Calculated properties

[PET-OMAD-S (machine-learned potential)] In3P2As (space group I-4m2): bulk elastic modulus = 61 GPa
[PET-OMat-S (machine-learned potential)] ilmenite-type NaNbO3 (space group #148): bulk elastic modulus = 75 GPa; vs experiment: NaNbO3 (Pbcm): bulk modulus 157.5 GPa (298 K)
[DFT (LDA)] ScCdInO4 (space group R3m): bulk elastic modulus = 160 GPa
[MACE-MPA-0 (machine-learned potential)] Co2PdNi (space group R-3m): bulk elastic modulus = 185 GPa
[DFT-r2SCAN] Be2SiGeAs4 (space group #82): bulk elastic modulus = 81 GPa
[DFT-r2SCAN] BaCaSn2O6 (space group Fm-3m): bulk elastic modulus = 165 GPa
[CHGNet 0.3.0 (machine-learned potential)] Li2TaNbO6 (space group R3): bulk elastic modulus = 72 GPa
[MACE-MPA-0 (machine-learned potential)] MgCdSn2O6 (space group #146): bulk elastic modulus = 134 GPa
[PET-OMAD-S (machine-learned potential)] InGa2AsP2 (space group #99): bulk elastic modulus = 67 GPa
[DFT-PBEsol] AlIn (space group #123): bulk elastic modulus = 55 GPa
[MACE-MPA-0 (machine-learned potential)] Ti3TaNbRu5 (space group Pm): bulk elastic modulus = 217 GPa
[SevenNet-0 (machine-learned potential)] CoNi2Cu (space group #25): bulk elastic modulus = 191 GPa